DFT results

trigonal In$_{3}$Ni$_{2}$(10$\bar{1}$0) surface in P$\bar{3}$m1, no. 164 (3.8 Å thick) was studied in PBE, where its work function Φ equals 4.19 eV. A 2D sheet of BiSb$_{3}$Se$_{6}$ was studied in HSE06@PBE, where its calculated electronic band gap equals 1.05 eV.